| crystal | system | method | boron-11 quadrupole coupling constant (QCC) [MHz] | quadrupole asymmetry parameter | atomic spin population (Voronoi partitioning) [electrons] | p-projected spin magnetization within the atom's PAW sphere [electrons] |
|---|---|---|---|---|---|---|
| wurtzite AlN | pair made of a boron atom occupying an aluminum lattice site and a calcium atom occupying an aluminum lattice site (B_{Al}–Ca_{Al}), charge +1, spin 1, about C1 symmetry, nucleus: B with 3 N at 1.45 to 1.54 Å, part of the defect, 2.82 Å from the atom with the most spin | HSE06 | 3.48 | 0.25 | -0.001 | -0.004 |